Computed values

| formula | space group | system | functional | remark | electrical resistivity in the T → 0 limit [μΩ-cm] | residual resistivity per unit defect concentration [μΩ cm per % of sites] |
|---|---|---|---|---|---|---|
| cobalt disilicide (CoSi2) | Fm-3m, No. 225 | random distribution of Si on the Co sublattice, 2.9 per 100 lattice sites, or 9% of the Co sites, atoms at rest, averaged over directions | PBEsol + Kubo-Greenwood | not checked against measurements | 24.0 | 8.3 |
| ruthenium monoaluminide (RuAl) | Pm-3m, No. 221 | random distribution of Al on the Ru sublattice, 2.8 per 100 lattice sites, or 6% of the Ru sites, atoms at rest, averaged over directions | LDA + Kubo-Greenwood on PBEsol geometries | not checked against measurements | 25.3 | 8.9 |
| RhAl | Pm-3m | randomly placed Al atoms on Rh sites, 6.1 per 100 lattice sites, or 12% of the Rh sites, atoms at rest, averaged over directions | LDA + Kubo-Greenwood on PBEsol geometries | not checked against measurements | 95.0 | 15 |
| IrAl | Pm-3m, No. 221 | random distribution of Cu on the Al sublattice, 2.8 per 100 lattice sites, or 6% of the Al sites, atoms at rest, averaged over directions | PBEsol + Kubo-Greenwood | not checked against measurements; the extrapolation to zero broadening is over 20% unsure; spin-orbit coupling, which is left out, would probably raise it | 16.5 | 5.8 |
| pentatungsten trisilicide (W5Si3) | I4/mcm, No. 140 | random distribution of W on the Si sublattice, 6.2 per 100 lattice sites, or 17% of the Si sites, atoms at rest, averaged over directions | PBEsol + Kubo-Greenwood | not checked against measurements; spin-orbit coupling, which is left out, would probably raise it | 120 | 19 |
| copper (Cu) | Fm-3m, No. 225 | randomly distributed C interstitials, 12.0 per 100 lattice sites, atoms at rest, averaged over directions | PBEsol + Kubo-Greenwood | not checked against measurements | 95.9 | 8.0 |
| molybdenum (Mo) | Im-3m, No. 229 | randomly distributed N interstitials, 6.0 per 100 lattice sites, atoms at rest, averaged over directions | LDA + Kubo-Greenwood on PBEsol geometries | not checked against measurements | 34.2 | 5.7 |
| nickel disilicide (NiSi2) | Fm-3m, No. 225 | randomly distributed O interstitials, 2.9 per 100 lattice sites, atoms at rest, averaged over directions | LDA + Kubo-Greenwood on PBEsol geometries | not checked against measurements | 57.8 | 20 |
| Ni2Al3 | P-3m1 | randomly placed Al atoms on Ni sites, 12.0 per 100 lattice sites, or 30% of the Ni sites, atoms at rest, averaged over directions | r2SCAN + Kubo-Greenwood on PBEsol geometries | not checked against measurements; many defects may have changed form on relaxing | 80.8 | 6.7 |
| Al4Ca | I4/mmm, No. 139 | random distribution of Ca on the Al sublattice, 6.0 per 100 lattice sites, or 8% of the Al sites, atoms at rest, averaged over directions | r2SCAN + Kubo-Greenwood on PBEsol geometries | not checked against measurements; the lattice partly rebuilt itself on relaxing | 164 | 27 |
| moly disilicide (MoSi2) | I4/mmm, No. 139 | Si lattice sites left vacant at random, 12.2 per 100 lattice sites, or 18% of the Si sites, atoms at rest, averaged over directions | r2SCAN + Kubo-Greenwood on PBEsol geometries | not checked against measurements; over 15% unsure, as the sampled cells differ; the host has few or slow carriers, so it may be off severalfold; the lattice partly rebuilt itself on relaxing; a cell changed shape, which a film might not allow; not fully relaxed | 264 | 22 |
| Mo3Al | Pm-3n, No. 223 | Mo lattice sites left vacant at random, 3.1 per 100 lattice sites, or 4% of the Mo sites, atoms at rest, averaged over directions | LDA + Kubo-Greenwood on PBEsol geometries | not checked against measurements | 134 | 43 |